We ran r2SCAN+rVV10 on rescaled PBEsol geometries on antimony as a solute on the (110) face of cubic Mo in Im-3m (unreconstructed, with the step along [1-11], on the vicinal (5 4 -1) surface with terraces 11.5 Å wide, one Sb per 8.1 Å of step) (remark: this method missed its lab check) and found that its binding energy to the step (from its best terrace site to its best step site, positive if it gathers at steps) is 0.55 eV, its change in the step energy per length (on moving the Sb from the terrace to the step) is -67 meV/Å, its log10 of the ratio of its best step site's occupancy to its best terrace site's (dilute Boltzmann estimate at 25 °C) is 9.2, its log10 of the ratio of its best step site's occupancy to its best terrace site's (dilute Boltzmann estimate at 200 °C) is 5.8 and its log10 of the ratio of its best step site's occupancy to its best terrace site's (dilute Boltzmann estimate at 400 °C) is 4.1.
We ran PBEsol on adsorbed atomic H on the (111) surface of Rh in Fm-3m (unreconstructed, with the B step (close-packed, with a triangular microfacet), on the vicinal (332) surface with terraces 12.3 Å wide, one H per 8.0 Å of step) (remark: the same calculation in r2SCAN+rVV10 missed its lab check; the binding is too near zero to tell its sign) and found that its binding energy to the step (from its best terrace site to its best step site, positive if it gathers at steps) is 0.02 eV, its change in the step energy per length (on moving the H from the terrace to the step) is -3 meV/Å, its log10 of the ratio of its best step site's occupancy to its best terrace site's (dilute Boltzmann estimate at 25 °C) is 0.4, its log10 of the ratio of its best step site's occupancy to its best terrace site's (dilute Boltzmann estimate at 200 °C) is 0.2 and its log10 of the ratio of its best step site's occupancy to its best terrace site's (dilute Boltzmann estimate at 400 °C) is 0.2.